Calculated properties

formula; symmetry; system; theory; DOS near EF (about ±0.4 eV) [states/eV per atom]
ZrTe2; P-3m1; I substituting for Te, under -0.75% of biaxial strain in the (0001) plane, 1 in 18; DFT-LDA; 0.372